First-principles data

Within r²SCAN, B19 WIr (Pmma) (under biaxial strain of -2.25% in the (010) plane, other dimensions fixed) (remark: without LO-TO splitting) is found to have a highest phonon wavenumber at q = 0 (without LO–TO splitting) of 213 cm^-1.
MgBe4S2Se3 (Imm2) was studied in r²SCAN (remark: without LO-TO splitting), where its highest phonon wavenumber at q = 0 (without LO–TO splitting) equals 604 cm^-1.
Within PBEsol, HfAg2 (P4/nmm) (pressure: 2.5 GPa) (remark: without LO-TO splitting) is found to have a highest phonon wavenumber at q = 0 (without LO–TO splitting) of 176 cm^-1.
Within CHGNet 0.3.0 (machine-learned potential), AlBAs2 (R3m) (remark: without LO-TO splitting) is found to have a highest phonon wavenumber at q = 0 (without LO–TO splitting) of 501 cm^-1.